Calculated properties

formula	system	theory	remark	N_s↑ − N_s↓ in the atom's PAW sphere [electrons]	n_p↑ − n_p↓ within the atomic PAW sphere [electrons]	n_d↑ − n_d↓ in the atom's PAW sphere [electrons]
amorphous oxide of Ga and Zn in the atomic ratio 1:2	Ga atom (neighbours O at 1.86, 1.86, 1.87 and 1.89 Å; nearest metal Zn at 3.01 Å; 2.33 Å from the defect) at an O vacancy (charge +1; the missing O was bonded to 2 Ga and 1 Zn; nearest metals Zn at 1.8 Å, Ga at 1.9 Å, Ga at 2.3 Å, Zn at 2.8 Å and Ga at 3.4 Å)	HSE06 on r2SCAN geometries	a learned potential made the glass; it may ionize in a larger cell; this form is never the stable one in HSE06	0.003	0.001	0.001